## zinc-blende ZnS(110) surface at a H2S coverage of one per top Zn, with one third of the H2S present as SH + H, reaction S-H* + WF6 → S-WF5* + HF (first ligand exchange), surface supercell of 1.22 nm²
r2SCAN+rVV10 results
remark: the reference surface relaxed to a lower form
length of the new W-S bond in the product: 2.26 Å